Computed values

Calculations on a substitutional Mo dopant in diamond (carbon) with DFT-HSE06 (remark: a charge may not be stable) yield a maximum stable charge state, q_max of 2 e.